Calculated properties

Ta4Ti2SnPb in C2 | BEEF-vdW | electronic DOS in a window of about ±0.4 eV centered on the Fermi energy 1.153 states/eV per atom
RaCd2Sb2 in P-3m1, Ag substituting for Cd, 1 in 12 | PET-MAD-S 1.6+D3(BJ) (machine-learned potential) | ΔE_sub 0.60 eV
cesium hexabromouranate(IV) in #225 | r2SCAN meta-GGA (remark: doubtful) | electronic DOS in a window of about ±0.4 eV centered on the Fermi energy 0.602 states/eV per atom | spin polarization near the Fermi level 100 %
Zn4SeTe3 in Cm | BEEF-vdW | reciprocal of the direction-averaged inverse hole effective mass 0.204 mₑ
DyVO4 in I41/a | TM | maximum local spin moment 4.795 μB [lab value: DyVO4 (phase not stated): ordered moment 9.1 μB (for Dy, 1.5 K, Mössbauer spectroscopy)]
Fe3Ge in #223, neutral Fe monovacancy, 32-atom cell, Ge-rich | r2SCAN meta-GGA | defect formation energy 1.42 eV
orthorhombic MnAl6 | MVS | electronic DOS in a window of about ±0.4 eV centered on the Fermi energy 0.258 states/eV per atom
MgLa2VO6 in R-3, neutral O vacancy, 30-atom cell | HSE06 hybrid DFT (remark: doubtful) | theoretical largest Eg near the Fermi energy 1.352 eV
MnPd4Al5 in P4/mmm, (110) surface, 8.5 Å film | r2SCAN meta-GGA | electronic DOS in a window of about ±0.2 eV centered on the Fermi energy 0.397 states/eV per atom | spin polarization near the Fermi level -9.75 % | maximum local spin moment 3.864 μB
Y3Sc7, thin film exposing the (100) face, about 8 Å thick ({110} on the underlying cubic axes) | LDA (VWN) | electronic DOS in a window of about ±0.2 eV centered on the Fermi energy 2.050 states/eV per atom
FrTl2F7 in Cmmm, neutral H interstitial, 30-atom cell | ωB97X | theoretical largest Eg near the Fermi energy 7.187 eV | theoretical energy of the lowest unoccupied state relative to the highest occupied state 7.187 eV | cell spin magnetic moment 1 μB
Hf2Ti2SSe7 in #156, Sc on the Ti site (site 2 of 2), 25% Sc | HSEsol (remark: doubtful: the average over energy may be far from the value at the Fermi level itself, and can even change the other way) | electronic DOS in a window of about ±0.4 eV centered on the Fermi energy 0.111 states/eV per atom
Mg4Ta3TiN8 in #166, O on the N site (next to 3 Mg, 2 Ta and 1 Ti), 1 in 16 | SevenNet-0 (machine-learned potential) | ΔE_sub -1.91 eV
BaAg2Al in P63/mmc | HSE06 hybrid DFT | theoretical energy gap 0.00 eV
ZrSnS3Se in Pmn21, neutral Zr interstitial, 24-atom cell | r²SCAN+D3(BJ) | maximum atomic displacement in the host lattice 0.315 angstrom
Mg2CdHgSe4 in #156, (11-20) facet, 8.6 Å film | N12 | E_vac − E_CBM 3.90 eV
Sc4PtIn3 in P4/mmm, (110) surface, 11.4 Å film | HSE06 hybrid DFT | electronic DOS in a window of about ±0.2 eV centered on the Fermi energy 0.448 states/eV per atom
TaV5C4, (100) film, about 12 Å thick (on the ordered crystal's own axes), with W for the outermost V | HSE06 hybrid DFT | electronic DOS in a window of about ±0.2 eV centered on the Fermi energy 0.408 states/eV per atom
Mo6TlS8 in R-3, Se substituting for S (3-fold site), 1 in 16 | rSCAN | electronic DOS in a window of about ±0.4 eV centered on the Fermi energy 0.572 states/eV per atom
MgZnCd2O4 in #47 | AM05 | cell volume per atom 11.6 Å³ per atom
Ca2CoNiO2 in #121 | DFT (PBEsol) | formation enthalpy -1.41 eV atom⁻¹
FeAlO4 in I41md, neutral Al vacancy, 36-atom cell, from the pure elements | r2SCAN meta-GGA (remark: not the ground state) | defect formation energy 12.66 eV
TiTa2Nb2 in #12, (1 0 0) facet, 13.4 Å film | SG4 | electronic DOS in a window of about ±0.2 eV centered on the Fermi energy 1.370 states/eV per atom
PbSnS2 in R3m, Sb substituting for S (6-fold site), 1 in 14 | r²SCAN+rVV10 | unit cell dimension a 4.021 angstrom | c 22.58 angstrom | mean dopant-site bond length (CN = 6) 3.089 angstrom | volume change per atom 0.726 %